Zr adatom on Ta(100) by r2SCAN+rVV10 (remark: functionals disagree on its spin) -> adatom–Ta bond length (shortest) at the lowest-barrier diffusion transition state 2.63 Å, z<sub>TS</sub> − z<sub>top</sub>(clean) for the lowest-barrier hop 1.48 Å, QTAIM (Bader) charge at the saddle point of the lowest-barrier hop 0.43 e, adatom spin moment magnitude (Hirshfeld) at the lowest-barrier hopping saddle point 0.00 μ_B
single Co adatom on Ta-substituted Cu(111) (Ta in 1/4 of the top layer) by r2SCAN+rVV10 (remark: functionals disagree on its spin; the added element's arrangement is assumed) -> adatom–Ta bond length (shortest) at the lowest-barrier diffusion transition state 2.27 Å, z<sub>TS</sub> − z<sub>top</sub>(clean) for the lowest-barrier hop 1.73 Å, QTAIM (Bader) charge at the saddle point of the lowest-barrier hop -0.06 e, adatom spin moment magnitude (Hirshfeld) at the lowest-barrier hopping saddle point 1.82 μ_B